Calculated properties

## α-quartz SiO2(10-10) with 7.6 vicinal silanols per nm², etch step (*O)3Si(OH) + HF(g) + NH3(g) → (*O)2SiF(OH) + *OH + NH3(g) (HF breaking the Si-O back bond, with NH3 as the proton's relay), 1.31 nm² cell
HSE06-D3(BJ)//r²SCAN+rVV10 with a CCSD(T) cluster correction results
remark: r2SCAN+rVV10 missed its lab check on barriers; a higher saddle may lie on the way; a proton is already shared or passed in the adsorbed state
forward barrier from the adsorbed state: 1.91 eV